Simulation summary

alpha-cristobalite SiO2 (101) surface, single silanol coverage 4.9 /nm², reaction O-Co(C5H5)* + HCOOH → O-Co(O2CH)* + CpH (co-reactant's ligand exchange; following O-H* + CoCp2 → O-Co(C5H5)* + CpH; the grafted Co is bonded to one O and one OH of the surface), cell cross-section 1.63 nm² parallel to the surface / RPBE//r2SCAN+rVV10 (remark: r2SCAN+rVV10 missed its lab check on barriers; a lower path may exist; a spin crossing wasn't calculated; the reference surface isn't in its lowest form) / ΔE‡_rev (adsorbed products): 0.21 eV
beta-Si3N4 (0001) surface, 6.0 NH2/nm² + 6.0 NH/nm², reaction Hf-N-H* + TiCl4 → Hf-N-TiCl3* + HCl (next cycle's ligand exchange; following N-H* + HfCl4 → N-HfCl3* + HCl and then N-HfCl3* + NH3 → N-HfCl2(NH2)* + HCl and then N-HfCl2(NH2)* + NH3 → N-HfCl(NH2)2* + HCl and then N-HfCl(NH2)2* + NH3 → N-Hf(NH2)3* + HCl; the grafted Hf is bonded to one N and two NH2 of the surface), cell cross-section 1.50 nm² parallel to the surface / RPBE//r2SCAN+rVV10 (remark: r2SCAN+rVV10 missed its lab check on barriers; a higher saddle may lie on the way; a lower path may exist; the saddle covers only a later part of the step; the saddle covers only part of the step; the saddle may be that of another motion) / ΔE‡_rev (adsorbed products): 0.67 eV
(110) surface of silicon with every outermost atom terminated by a single hydrogen atom, etch step (*Si)SiF3 → *SiF + SiF2(g) (SiF2 leaving; once the site has reacted with 2 HF), computational cell spanning 1.25 nm² in the surface plane / HSE06-D3(BJ)//r2SCAN+rVV10 with a CCSD(T) cluster correction (remark: r2SCAN+rVV10 missed its lab check on barriers; a lower path may exist; may include the relief of strain in an etched pit) / ΔE‡_rev (adsorbed products → TS): 1.35 eV